DFT results

At the DFT-PBEsol level, a manganese-for-cobalt substitution in costibite CoSbS (1 out of 8) shows a substitution energy of 0.41 eV.
At the DFT-r2SCAN level, an aluminum-for-silicon substitution (site 1 of 3) in Ge₃Si₃N₈ (space group Pm) (1 out of 6) (remark: doubtful: it includes the strain energy of another functional's geometry) shows a substitution energy of 1.19 eV.